## Si-site C at the commensurate tetragonal WSi2(110)/TiN(111) heterointerface, N-terminated on the TiN side, substituting for Si 1.5 Å from the interface plane, one solute atom per 0.71 nm², matched at 4:9 surface cells, rotated by 0.2°, TiN strained by 1.2% and 0.4%
r2SCAN results
remark: not checked against measurements; an idealized interface, with no sites tried inside the TiN
E_seg relative to a substitutional site in bulk WSi2 (negative if bound): -1.57 eV

## Ru substituting for W at the coincidence interface of tetragonal WSi2(110) with Ta-terminated WC-type TaN(0001), substituting on the most open W site, one solute atom per 0.71 nm², matched at 4:9 surface cells, rotated by 0.2°, TaN strained by 3.1% and 2.3%
r2SCAN results
remark: not checked against measurements; an idealized interface, with no sites tried inside the TaN
E_seg relative to a substitutional site in bulk WSi2 (negative if bound): -1.65 eV

## substitutional Mo on Si sites at the (114)[1-10] symmetric tilt grain boundary of C11b-WSi2, one solute atom per 0.82 nm²
RPBE results
remark: not checked against measurements
solute segregation energy to the energetically preferred site from a substitutional site in bulk WSi2 (negative if bound): -3.01 eV